r2SCAN+rVV10 predicts that a C atom (bonded to H and 2 C; one of 5 alike) of intact adsorbed aniline on a-Al<sub>2</sub>O<sub>3</sub> with F coverage of 7.2 nm⁻² (surface coverage 0.90 nm⁻²) (remark: one small patch, and a learned potential made the glass; the surface is metastable, as it has a lower form; a bond of the surface opens) has a r(C-H) of 1.08 angstrom, a bond distance R(C–C) of 1.39 angstrom and a z − z(top heavy atom of the adsorbate-free surface) of 1.0 angstrom.
r2SCAN+rVV10 predicts that a C atom (in a molecule with no bond to the surface; bonded to H and 2 O) of intact adsorbed HCOOH on amorphous SiO<sub>2</sub> with 4.1 OH groups/nm² (surface coverage 0.69 nm⁻²) (remark: one small patch, and a learned potential made the glass; the surface is metastable, as it has a lower form) has a r(C-H) of 1.10 angstrom, a length of the shortest carbon–oxygen bond of 1.22 angstrom, a largest bond length d(C–O) of 1.31 angstrom and a z − z(top heavy atom of the adsorbate-free surface) of -0.6 angstrom.